crystal, case, method, remark, ¹⁷O quadrupole coupling C_Q (eQV_zz/h) [MHz], quadrupolar asymmetry parameter ηQ
"a-InGaZnO4 (low density, 5.53 g/cc)", "O atom (bonded to 2 In and 1 Zn; 3.93 Å from the defect) at an O vacancy holding one H (charge -1; as H on metal; the missing O was bonded to 2 In and 1 Zn; nearest metals In at 2.0 Å, In at 2.1 Å, Zn at 2.7 Å, Zn at 3.5 Å and In at 3.6 Å)", DFT (r2SCAN), "such values missed their lab check; a learned potential made the glass; it may ionize in a larger cell; metals trap two of the electrons, and in HSE06 such forms are almost never as stable as charge +1", 4.76, 0.51